Calculated properties

α-cristobalite SiO2(101) with 4.9 single silanols per nm², reaction O-SiH2(NHtBu)* + NH2 → O-SiH(NHtBu)* + NH3 (hydrogen abstraction by a radical; following O-H* + SiH2(NHtBu)2 → O-SiH2(NHtBu)* + tBuNH2; the grafted Si is bonded to one O of the surface), 1.63 nm² cell by rev-vdW-DF2//r2SCAN+rVV10 (remark: not checked against measurements; no other adsorption site was searched) => adsorption energy before reaction (negative if bound) -0.47 eV